DFT results

crystal, symmetry, system, theory, result
Cd3GeS3Te, Amm2, "-4.5% biaxial strain in the (001) plane, other dimensions held", DFT (PBEsol), mean electron effective mass 0.28 m_e
Pt₅PbGe, P4/mmm, -, DFT (LDA), density of states within about 0.2 eV of the Fermi level 0.138 states/eV per atom; shear modulus (Hill average) 62.26 GPa; Young's modulus (Hill average) 170.2 GPa; elastic constant C11 278.0 GPa; elastic constant C12 203.5 GPa; elastic constant C13 167.5 GPa